| Compound | Symmetry | Functional | Remark | E_mix (ref. RhBiS and RhPS, both P213) [meV atom⁻¹] |
|---|---|---|---|---|
| rhombohedral Bi3 P1 Rh4 S4 | R3, no. 146 | SCAN+rVV10 | doubtful: it includes the strain energy of another functional's geometry | 71.86 |